Calculated properties

Crystal, System, Method, "Mean Born effective charge of As, ⊥ c [e]", Average Born effective charge of As along the c axis [e]
As-doped wurtzite Al0.75Sc0.25N (4.17% anion substitution), "stress-free, one quasi-random Al36Sc12N46As2 cell", r2SCAN+rVV10, -1.85, -2.42